Simulation summary

DFT (r2SCAN) gives La3Ag2Al9 in #71 a shortest Ag–Al distance of 2.63 Å, a shortest Al–Al bond length of 2.70 Å and a shortest La–Al distance of 3.24 Å.
DFT (r2SCAN) predicts that La6PdAg5 in Cmmm has an absorptive part of the interband relative permittivity at 0.5 eV of 42, an absorptive part of the interband relative permittivity at 0.75 eV of 26, an absorptive part of the interband relative permittivity at 1 eV of 20, an absorptive part of the interband relative permittivity at 1.25 eV of 17, an absorptive part of the interband relative permittivity at 1.5 eV of 14 and an absorptive part of the interband relative permittivity at 2 eV of 10.
DFT (r2SCAN) gives KInZrF6 in #163 an unsigned quadrupole coupling constant (QCC) of In of 50.7 MHz, a position of the highest-frequency peak in the indium NQR spectrum of 8.46 MHz, a main component V_zz of the EFG tensor at Zr of 4.41 ×10²¹ V/m², an electric field gradient asymmetry η at the zirconium nucleus of 0.00, an unsigned quadrupole coupling constant (QCC) of Zr of 18.8 MHz and a position of the highest-frequency peak in the zirconium NQR spectrum of 5.63 MHz.
DFT (r2SCAN) gives Ca3SbO6 in #148 a shortest Sb–O distance of 1.99 Å and a shortest Ca–O distance of 2.29 Å.
DFT (r2SCAN) gives CuNiS2 in #31 a fraction of daylight transmitted by a 10-nm-thick film of 36 %, a width of the hyperbolic region of 0.08 eV and an interband ε_2 averaged over 800–2500 nm of 29.
DFT (r2SCAN) gives Mn6FeSnN2 in #123 a ΔH_f of -0.29 eV atom⁻¹.
r²SCAN+U+rVV10 gives CsPbFe2Cl8 in P-1 a DOS(E_F) (with SOC) of 0.61 per eV per atom.
DFT (r2SCAN) gives SrCo5As3 in #63 a ΔH_f of -0.32 eV atom⁻¹.
hybrid DFT (HSE06) predicts that K3Nd2AcTe6 in C2/m (remark: 4f levels left out) has a theoretical energy band gap of 2.09 eV.
DFT (r2SCAN) gives Ca4NpN5 in #87 an in-plane (ab) electron effective mass of 21 m0.
r²SCAN+rVV10 predicts that La2Y2O in P4/mmm has an electronic DOS at the Fermi energy of 0.72 per eV per atom.
r²SCAN+U gives Ba2CuMgMn2F14 in #2 a 45 component of the elastic stiffness tensor in Voigt notation of -0.3 GPa, a 46 component of the elastic stiffness tensor in Voigt notation of -2.2 GPa and a 56 component of the elastic stiffness tensor in Voigt notation of -2.2 GPa.
r²SCAN+U predicts that Tl2U3SbO12 in #12 has a total m_s (with SOC) of 0.94 μB per formula unit.
r²SCAN+U predicts that Ca2ZnFeSi4O12 in #5 has a 44 component of the elastic stiffness tensor in Voigt notation of 71.0 GPa, a 55 component of the elastic stiffness tensor in Voigt notation of 47.2 GPa, a 66 component of the elastic stiffness tensor in Voigt notation of 18.7 GPa, a 15 component of the elastic stiffness tensor in Voigt notation of 20.4 GPa, a 25 component of the elastic stiffness tensor in Voigt notation of 15.1 GPa and a 35 component of the elastic stiffness tensor in Voigt notation of 24.3 GPa.
r²SCAN+rVV10 predicts that In2Se in #12 has a ΔH_f of -0.38 eV atom⁻¹.
r²SCAN+rVV10 shifted to the HSE06 gap gives KNaZnS2 in #15 an index of refraction along b at a wavelength of 589 nm of 2.00, a refractive index at 589 nm normal to the bc plane of 2.01 and a refractive index along the c axis at 589 nm of 2.09.
DFT (r2SCAN) gives CsSbF6 in #166 an in-plane (ab) electron effective mass of 0.85 m0 and an electron effective mass along c of 0.94 m0.
r²SCAN+rVV10 gives C20H10CoN12 in P-1 a Co 3d PDOS per atom integrated over occupied states of 7.2, a centroid of the occupied Co 3d PDOS (E_VBM = 0) of -2.07 eV, a C 2p PDOS per atom integrated over occupied states of 2.7, a centroid of the occupied C 2p PDOS (E_VBM = 0) of -5.58 eV, a N 2p PDOS per atom integrated over occupied states of 3.4 and a centroid of the occupied N 2p PDOS (E_VBM = 0) of -4.93 eV.
DFT (r2SCAN) predicts that ScAuAl in #190 has a 11 component of the elastic stiffness tensor in Voigt notation of 189 GPa, a 12 component of the elastic stiffness tensor in Voigt notation of 64.0 GPa, a 13 component of the elastic stiffness tensor in Voigt notation of 107 GPa, a 33 component of the elastic stiffness tensor in Voigt notation of 115 GPa and a 44 component of the elastic stiffness tensor in Voigt notation of 84.1 GPa.
r²SCAN shifted to the HSE06 gap predicts that Sr2Cu(BO3)2 in #12 has a refractive index at 589 nm in a direction 15° from the a axis of 1.72, a refractive index at 41° from [001] at a wavelength of 589 nm of 1.74 and an index of refraction along b at a wavelength of 589 nm of 1.94.
r²SCAN+U gives Sr3Ni2PuO9 in P-3m1 a DOS(E_F) (with SOC) of 0.17 per eV per atom.
r²SCAN+U+rVV10 predicts that Cu2CoBr5 in #8 has a resistivity–mean free path product along the worst axis of 341 ×10⁻¹⁶ Ω m² and a spin polarization of the current of 100 %.
DFT (r2SCAN) predicts that Hf2GaN in #160 has an electronic DOS at the Fermi energy of 0.31 per eV per atom.
r²SCAN+U+rVV10 gives MnGa2Br6Cl2 in #12 a magnetic moment of 0.00 μ_B/atom.
DFT (r2SCAN) predicts that CuRhIrS4 in #74 has a 11 component of the elastic stiffness tensor in Voigt notation of 173 GPa, a 12 component of the elastic stiffness tensor in Voigt notation of 91.8 GPa, a 13 component of the elastic stiffness tensor in Voigt notation of 92.5 GPa, a 22 component of the elastic stiffness tensor in Voigt notation of 200 GPa, a 23 component of the elastic stiffness tensor in Voigt notation of 88.6 GPa and a 33 component of the elastic stiffness tensor in Voigt notation of 186 GPa.
r²SCAN+U predicts that CuFeAu2O6 in #15 has a magnetic moment of 0.00 μ_B/atom.
r²SCAN+rVV10 shifted to the HSE06 gap predicts that C6H7N3O in #15 has a long-wavelength index of refraction of 1.83, a clamped-ion dielectric permittivity ε(∞) of 3.37, a refractive index at 589 nm of 1.90, a Δn(λ → ∞) of 0.266, a birefringence Δn at 589 nm of 0.320 and a V-number of 15.
hybrid DFT (HSE06) gives Zn3TeO6 in #15 a theoretical E_g^dir of 3.32 eV, a theoretical E_g^SOC of 3.23 eV and a theoretical E_g^dir (with SOC) of 3.33 eV.
DFT (r2SCAN) gives MgAuP in #156 a width of the hyperbolic region of 0.00 eV and an interband ε_2 averaged over 800–2500 nm of 5.0.
DFT (r2SCAN) predicts that NiCu2Au in #47 has an average volume per atom of 12.7 Å^3/atom.
DFT (r2SCAN) predicts that Pd6CuSe2 in #69 has a Pd 4d PDOS per atom integrated over occupied states of 9.3, a band center ε_4d − E_F of occupied Pd states of -2.58 eV, a Cu 3d PDOS per atom integrated over occupied states of 9.8, a band center ε_3d − E_F of occupied Cu states of -2.10 eV, a Se 4p PDOS per atom integrated over occupied states of 4.2 and a band center ε_4p − E_F of occupied Se states of -5.26 eV.
r²SCAN+U gives LaCo3Cr4O12 in #204 a shortest Co–O distance of 1.89 Å, a shortest Cr–O distance of 1.97 Å and a shortest La–O distance of 2.63 Å.